Simulation summary

Ti$_6$Ta$_2$Mo(0001) surface in P$\bar{3}$, trigonal, 8.4 Å thick layer by DFT-PBEsol (remark: doubtful: the cells may differ in a second way, such as a distortion that only some of them made, so their differences needn't come from the stated change) → D(E) averaged from about 0.2 eV below to about 0.2 eV above E$_F$ 1.497 states/eV per atom
NaLiTe in Pnma, orthorhombic, Te-site P (PTe), substitution level 1/8 by AM05 → total spin moment per cell 0.941 μ_B, maximum site-projected spin moment 0.224 μ_B
Ba$_2$ZrTiO$_6$ in P4mm, tetragonal, Ti-site Sb (SbTi), substitution level 1/4 by WC (remark: doubtful: the moment doesn't fit the electron count, so bands are partly filled on this k-mesh) → total spin moment per cell 0.749 μ_B, maximum site-projected spin moment 0.424 μ_B
Y$_4$SnSiS$_2$ in I$\bar{4}$m2, tetragonal by DFT-PBEsol → heat of formation -1.44 eV/atom
Y$_2$TaPd$_9$ in P4/mmm, tetragonal, neutral missing Y atom (VY), 24-atom supercell by DFT-PBEsol → D(E) averaged from about 0.4 eV below to about 0.4 eV above E$_F$ 0.563 states/eV per atom
Ca2Ir4ZnSi3 in P-4m2, As substituting for Si (4-fold site), 1 in 9 by DFT (LDA) (remark: doubtful: it includes the strain energy of another functional's geometry) → energy of substitution 0.75 eV
AuInSn in F-43m, (110) surface, 11.7 Å film by DFT-r2SCAN → vacuum work function 4.37 eV
MgHg$_2$S$_3$(010) surface in Imm2, orthorhombic, 6.1 Å thick layer by HSE06+BSE → E$_b$^exc of the direct-exciton ground state 0.823 eV, lowest optically allowed excitonic transition energy 1.663 eV
PtIn$_2$(101) surface in I4/mcm, tetragonal, 10.6 Å thick layer by r2SCAN+SOC → vacuum work function 4.37 eV
WMoC$_2$ in Imm2, orthorhombic, C-site S (SC) (next to 4 Mo and 2 W), substitution level 1/16 by PET-OMAD-S (machine-learned potential) → energy of substitution 0.51 eV
gamma′-GaSe in R-3m, sheet, 1 layer by PET-OMAD-S+D3(BJ) (machine-learned potential) → cleaving energy 0.48 J m⁻²
pyrite PtN$_2$, Pt-site Ta (TaPt), substitution level 1/8 by DFT (LDA) (remark: doubtful) → total spin moment per cell 0.375 μ_B, maximum site-projected spin moment 0.189 μ_B
Hf$_2$N(11$\bar{2}$0) surface in P$\bar{3}$m1, trigonal, 14.4 Å thick layer by DFT-HSE06 → calculated electronic band gap 0.00 eV
Ba$_2$PdCuP$_2$(11$\bar{2}$0) surface in P$\bar{6}$m2, hexagonal, 8.3 Å thick layer by DFT-r2SCAN → average nearest-neighbor distance ⟨d$_{NN}$⟩ 2.577 Å, slab thickness d between the centres of the outermost atoms 6.583 Å, shortest interatomic distance d$_{min}$ 2.241 Å
GdAlO$_3$ in Imma, orthorhombic by DFT-PBEsol → maximum site-projected spin moment 6.861 μ_B; vs measured: GdAlO3 (Pnma): ordered moment 6.1 μB (for Gd, below 0.83 of the Néel temperature, neutron diffraction)
HfSn$_4$SSe$_9$, Se-site As (AsSe) (site 2 of 9) in a sheet, substitution level 1/18 by r2SCAN+rVV10 (remark: doubtful) → total spin moment per cell 0.333 μ_B, maximum site-projected spin moment 0.122 μ_B
Bi$_6$TeO$_{12}$ in R$\bar{3}$, rhombohedral, Bi-site Ge (GeBi), x_Ge = 16.7% by DFT-HSE06 (remark: doubtful: the cells may differ in a second way, such as a distortion that only some of them made, so their differences needn't come from the stated change) → mean dopant–neighbour distance over the 7 closest atoms 2.599 Å
PdAuIn$_2$(110) surface in Fm$\bar{3}$m, cubic, 7.0 Å thick layer by DFT-HSE06 (remark: doubtful: it includes the strain energy of another functional's geometry) → surface energy σ 0.60 J m⁻²
Sc$_6$ZrSe$_8$ in I4/mmm, tetragonal, Se-site S (SSe) (6-fold site), substitution level 1/16 by DFT-r2SCAN → energy of substitution -0.74 eV
MgZn$_2$O$_3$ in Cc, monoclinic, O-site S (SO) (site 1 of 3), substitution level 1/18 by DFT-r2SCAN → length of lattice vector a 5.626 Å, cell length b 9.757 Å, cell length c 5.642 Å, mean dopant–neighbour distance over the 4 closest atoms 2.266 Å, volume change per atom 3.119 %
Hf$_2$FeIn in P4/mmm, tetragonal by MACE-MPA-0 (machine-learned potential) → volume 18.6 A^3/atom
Sc$_6$PtSe$_2$(10$\bar{1}$0) surface in P$\bar{6}$2m, hexagonal, 6.5 Å thick layer by MS-B86bl (remark: doubtful: it includes the strain energy of another functional's geometry) → surface energy σ 0.69 J m⁻²
Mg$_3$Y$_2$Co$_2$ in P2/m, monoclinic by DFT-r2SCAN → D(E) averaged from about 0.4 eV below to about 0.4 eV above E$_F$ 0.766 states/eV per atom
Ba$_2$RhNi$_2$(10$\bar{1}$0) surface in R$\bar{3}$m, rhombohedral, 3.7 Å thick layer by DFT-PBEsol (remark: doubtful: a label or description may not fit the structure that was computed) → magnetic moment per atom 0.08 Bohr magnetons per atom